When (V_N + H) near the interface of polar-oriented Al0.25Ga0.75N with overlying Si3N4 (site in Al0.25Ga0.75N, distance to interface 1 = 1.4 Å, Al0.25Ga0.75N(0001) metal face next to Si3N4) is calculated with DFT (r2SCAN) (remark: one site in one model; the passivant doesn't stay bonded at the defect; its depth differs with its charge; not checked against measurements), the binding energy of H referenced to interstitial H (5.8 Å into Al0.25Ga0.75N), Fermi energy at the VBM of Al0.25Ga0.75N, positive = bound is 0.50 eV and the H binding energy, interstitial reference 5.8 Å into the Al0.25Ga0.75N (positive = bound), E_F at the Al0.25Ga0.75N midgap is 0.67 eV.